Calculated properties

## CuCd6InO8 (space group P-42m), neutral O vacancy (next to 3 Cd and 1 Cu), 32-atom cell
HSE06 results
near-Fermi-level density of states (DOS, window half-width ≈ 0.4 eV): 0.073 states/eV per atom
spin polarization around the Fermi energy: -22.58 %
M_tot per cell: 0.894 μ_B
highest spin moment of any atom: 0.742 μ_B

## MoN (molybdenum nitride) (space group P31c, #159), Pt incorporated on the Mo sublattice (site 1 of 2), 1 out of 24
PBEsol results
near-Fermi-level density of states (DOS, window half-width ≈ 0.4 eV): 0.409 states/eV per atom

## VTaC₂ (vanadium tantalum carbide) (space group P3, #143), neutral vacant vanadium site (6-fold site), 36 atoms/cell
r2SCAN results
near-Fermi-level density of states (DOS, window half-width ≈ 0.4 eV): 0.357 states/eV per atom

## AgCu2 (space group Cm), Zn substituting for Cu (site 3 of 6), 1 in 24
HSE06 results
near-Fermi-level density of states (DOS, window half-width ≈ 0.4 eV): 0.234 states/eV per atom

## K2BaTa3O9 (space group P-3m1)
MS0 results
near-Fermi-level density of states (DOS, window half-width ≈ 0.4 eV): 0.146 states/eV per atom

## orthorhombic MnAl₆, Si incorporated on the Al sublattice (site 2 of 3), 2.78% Si substitution
HSE06 results
near-Fermi-level density of states (DOS, window half-width ≈ 0.4 eV): 0.223 states/eV per atom

## BaAgIn₆ intermetallic (space group P4/mmm, #123), neutral Ba-on-In antisite (next to 2 Ag and 3 In), 32 atoms/cell
r2SCAN results
near-Fermi-level density of states (DOS, window half-width ≈ 0.4 eV): 0.335 states/eV per atom

## Nb₃Mn₂Ru intermetallic (space group P4/mmm, #123), W incorporated on the Nb sublattice (next to 8 Mn and 6 Nb), 1 out of 12
r2SCAN results
near-Fermi-level density of states (DOS, window half-width ≈ 0.4 eV): 0.787 states/eV per atom

## L12 FePd₃, Ca incorporated on the Pd sublattice, 1 out of 24
r²SCAN+rVV10 results
near-Fermi-level density of states (DOS, window half-width ≈ 0.4 eV): 0.719 states/eV per atom
spin polarization around the Fermi energy: -49.83 %
highest spin moment of any atom: 3.604 μ_B

## SrAg₃Ga₂ intermetallic (space group P6/mmm, #191), neutral interstitial Sr, 36 atoms/cell
PBEsol results
near-Fermi-level density of states (DOS, window half-width ≈ 0.4 eV): 0.435 states/eV per atom

## CrCo₂Zn₂ intermetallic (space group I4/mmm, #139)
r²SCAN+rVV10 results
near-Fermi-level density of states (DOS, window half-width ≈ 0.4 eV): 0.672 states/eV per atom

## Sr₂AuIn₇ intermetallic (space group P4mm, #99)
HSE06 results
near-Fermi-level density of states (DOS, window half-width ≈ 0.4 eV): 0.250 states/eV per atom

## CoAuIn₃ intermetallic (space group P3m1, #156)
PBEsol results
near-Fermi-level density of states (DOS, window half-width ≈ 0.4 eV): 0.398 states/eV per atom

## CaRu₂Zn₂B (calcium ruthenium zinc boride) (space group P4/mmm, #123), Au incorporated on the Ru sublattice, 1 out of 8
PBEsol results
near-Fermi-level density of states (DOS, window half-width ≈ 0.4 eV): 0.511 states/eV per atom

## Zr₃NbAl₁₂ intermetallic (space group P4mm, #99)
HSE06 results
near-Fermi-level density of states (DOS, window half-width ≈ 0.4 eV): 0.234 states/eV per atom

## Ir₇SbSi₁₀ (space group Cm, #8), near configuration
PBEsol results
remark: doubtful: the cells may differ in a second way, such as a distortion that only some of them made, so their differences needn't come from the stated change
near-Fermi-level density of states (DOS, window half-width ≈ 0.4 eV): 0.294 states/eV per atom

## Pd₅Sn₂ intermetallic (space group Ibam, #72)
HSE06 results
near-Fermi-level density of states (DOS, window half-width ≈ 0.4 eV): 0.295 states/eV per atom

## CrCu₃Se₄ (chromium copper selenide) (space group P4̄3m, #215)
r2SCAN results
near-Fermi-level density of states (DOS, window half-width ≈ 0.4 eV): 0.396 states/eV per atom
spin polarization around the Fermi energy: 56.56 %
highest spin moment of any atom: 1.843 μ_B

## Pu₂Ir intermetallic (space group P31m, #157), Cu incorporated on the Ir sublattice (site 2 of 2), 1 out of 9
r2SCAN results
near-Fermi-level density of states (DOS, window half-width ≈ 0.4 eV): 1.960 states/eV per atom
spin polarization around the Fermi energy: 69.48 %
M_tot per cell: 101.8 μ_B
highest spin moment of any atom: 5.453 μ_B

## BaPd₂Cu₃ intermetallic (space group P6/mmm, #191), Au incorporated on the Pd sublattice, 1 out of 12
MS1 results
near-Fermi-level density of states (DOS, window half-width ≈ 0.4 eV): 0.299 states/eV per atom

## Sc5Se4S (space group I4/m)
PBEsol results
near-Fermi-level density of states (DOS, window half-width ≈ 0.4 eV): 0.508 states/eV per atom

## BaSr₂Ca₃ intermetallic (space group P4/mmm, #123), Y incorporated on the Sr sublattice, 1 out of 8
MS1 results
near-Fermi-level density of states (DOS, window half-width ≈ 0.4 eV): 1.426 states/eV per atom

## ZrTi2Mo (space group P4/mmm), W substituting for Ti, 1 in 16
r2SCAN results
near-Fermi-level density of states (DOS, window half-width ≈ 0.4 eV): 1.292 states/eV per atom

## TaMoSSe₃ (space group P3m1, #156), neutral interstitial Ta, 48 atoms/cell
HSE06+D3(BJ) results
near-Fermi-level density of states (DOS, window half-width ≈ 0.4 eV): 0.256 states/eV per atom